{"formula": "β-Si3N4(0001) with surface densities of 6.0 nm⁻² for NH2 and 6.0 nm⁻² for NH", "case": "band of the rock of NH2 bonded to Si (one mode per cell) at the reacting site after the step N-H* + SiMe2(NMe2)2 → N-SiMe2(NMe2)* + HNMe2, 1.5 nm² supercell", "xc": "PBEsol", "remark": "not checked against measurements; the product may have lower forms; rough, from few k-points", "infrared intensity (per cell, summed over both in-plane directions) [km/mol]": 100}
{"formula": "Yb-doped wurtzite GaN with Yb on 8.33% of cation sites", "case": "no applied stress, one quasirandom Ga44Yb4N48 supercell, single-domain homogeneous reversal by way of the h-BN-type structure", "xc": "LDA", "remark": "not checked against measurements", "switching barrier [meV per formula unit]": 407.7, "energy of the reversed state relative to the start, with the dopants left in place [meV per formula unit]": 0.1, "spontaneous polarization (half the charge switched along c) [μC/cm²]": 130.7}
{"formula": "OH adlayer on the Si-terminated C49-TiSi2(021) surface (a < c < b)", "case": "1.36 nm² surface supercell", "xc": "RPBE//rev-vdW-DF2", "remark": "not checked against measurements; the surface itself rearranges; may be far too high, as forms that rebuild the surface were set aside", "mean formation energy per adsorbate (13.3 per nm², against H2O(g) and H2(g)) [eV]": -0.66}
{"formula": "orthorhombic IrF6", "xc": "optB88-vdW//rev-vdW-DF2", "remark": "not checked against measurements; open d shells are described poorly without a U", "harmonic enthalpy of formation at 298 K (from solid Ir and F2 gas at 1 bar) [eV/atom]": -1.566}
{"formula": "one W atom on free-standing monolayer 1H-MoSe2 with a vacancy of one Mo and all its six Se neighbours", "xc": "r2SCAN+rVV10", "remark": "this method missed its lab check; the empty opening is metastable", "binding energy (at its deepest site, against the free atom, positive if bound) [eV]": 8.87, "energy relative to the free atom (at the transition state for passing through) [eV]": -7.65, "energy relative to bulk W (at its deepest site) [eV]": -0.51, "energy relative to bulk W (at the transition state for passing through) [eV]": 0.71, "energy relative to an adatom on the pristine sheet (at its deepest site) [eV]": -7.28, "energy relative to an adatom on the pristine sheet (at the transition state for passing through) [eV]": -6.06}
{"formula": "Y2Si2O7 glass", "case": "reaction Y-O + H2O → Y-OH + H-O of one molecule with one Y-O bond, at one 2.26 Å bond picked for a low product, with the attacked Y bonded to 8 O, and the leaving O to 1 Si and 2 Y at angles of 98° and 141° to the bond", "xc": "transition-state theory on r2SCAN+rVV10", "remark": "not checked against measurements; a learned potential made the glass; other bonds change too; may be several orders of magnitude too high; the search is unsure in glasses with a metal; the attacked bond doesn't fully break; a higher saddle may lie on the way; no tunnelling or back reaction", "log10 of the rate constant in s⁻¹ (once the molecule is beside the bond, 25 °C)": 1.5, "log10 of the rate per bond in s⁻¹ (in equilibrium with the gas at 1 bar, 25 °C)": 1.5}
{"formula": "gaseous Os(OH)3⁺", "case": "triplet, cation of: trihydroxoosmium", "xc": "ωB97X-D3(BJ)", "Hirshfeld charge on the Os atom [e]": 0.79, "Hirshfeld charge on each hydroxo ligand [e]": 0.07, "Hirshfeld spin population on the Os atom": 1.61, "Hirshfeld spin population on each hydroxo ligand": 0.13}
{"formula": "the gas-phase reaction SiI4 + H2O → SiI3(OH) + HI", "xc": "PBE0-D3(BJ)", "reaction enthalpy at 298 K [kJ/mol]": -12.8, "reaction entropy at 298 K and 1 bar [J/(mol K)]": 24}
{"formula": "the third transition state in the aqueous cleavage of the Si-O bond of SiF3-OB(OH)3⁻ (a cluster model of borosilicate glass) by OH⁻", "case": "3 further explicit waters, etchant at 1 mol/L, associative path; at this point: 2 H transfers", "xc": "ωB97M-V/SMD//B3LYP-D4", "remark": "continuum solvation is poor at so high a charge", "Si-O Wiberg bond order (bond to the leaving group)": 0.52, "intrinsic atomic orbital charge on the central Si [e]": 1.93, "intrinsic atomic orbital charge on the leaving O [e]": -0.82}
{"formula": "Nb4N3", "sg": "I4/mmm", "case": "Al migration by the interstitial mechanism", "xc": "r2SCAN", "Bader charge of Al (in the lowest state) [e]": 0.74, "magnetic moment of Al (in the lowest state) [μB]": 0.0, "relaxation volume (in the lowest state) [Å³]": 14.0, "shortest Al-Nb distance (in the lowest state) [Å]": 2.36}
{"formula": "ruthenium interstitial in amorphous Al3O3N", "case": "charge q = +3, EF − E_VBM = Eg/2, mean of the per-cell minimum-energy sites", "xc": "HSE06 on r2SCAN geometries", "remark": "not checked against measurements; a learned potential made the glass", "solution energy (against a free Ru atom) [eV]": -1.35}
{"formula": "second transition state in the aqueous cleavage of the Si-F bond of SiH2(SiH3)-F (a cluster model of silicon after a halogen's etch) by acid hydrolysis with H3O⁺", "case": "3 further explicit waters, etchant at 1 mol/L, associative path; at this point: Si-F breaks and H transfer", "xc": "ωB97M-V/SMD//B3LYP-D4", "Si-F Wiberg bond order (bond to the leaving group)": 0.23, "intrinsic atomic orbital charge on the central Si [e]": 0.82, "intrinsic atomic orbital charge on the leaving F [e]": -0.55}
{"formula": "Si(OCH3)4 + BH3 → SiH(OCH3)3 + BH2OCH3 (gas-phase ligand exchange)", "xc": "PW6B95-D3(BJ)//ωB97X-D3(BJ)", "remark": "not checked against measurements", "reaction enthalpy at 298 K [kJ/mol]": -40.3}
{"formula": "amorphous In-Ga-Zn-O (In:Ga:Zn = 1:2:1)", "case": "O atom (bonded to 1 Ga and 2 Zn; 3.36 Å from the defect) at an O vacancy holding one H (charge +1; as H on metal; the missing O was bonded to 1 Ga and 3 Zn; nearest metals Zn at 1.7 Å, Zn at 1.9 Å, Zn at 2.1 Å, Ga at 2.7 Å and In at 3.5 Å)", "xc": "r2SCAN", "remark": "such values missed their lab check; a learned potential made the glass", "quadrupole coupling C_Q of ¹⁷O [MHz]": 3.35, "field-gradient asymmetry η": 0.67}
{"formula": "amorphous In-Ga-Zn-O (In:Ga:Zn = 1:1:2)", "case": "O atom (bonded to 1 In, 1 Ga and 1 Zn; 3.48 Å from the defect) at an O vacancy (charge +2; the missing O was bonded to 2 In and 2 Zn; nearest metals In at 2.0 Å, Zn at 2.4 Å, In at 2.5 Å, Zn at 3.2 Å and Zn at 3.3 Å)", "xc": "r2SCAN", "remark": "such values missed their lab check; a learned potential made the glass; includes a lasting rearrangement of the glass", "quadrupole coupling C_Q of ¹⁷O [MHz]": 4.53, "field-gradient asymmetry η": 0.41}
{"formula": "CH3CH2C(O)CCHCHC adsorbed on Co(0001)", "xc": "rev-vdW-DF2", "remark": "this method missed its lab check", "formation energy (against CH4(g), H2O(g) and H2(g)) [eV]": 6.65}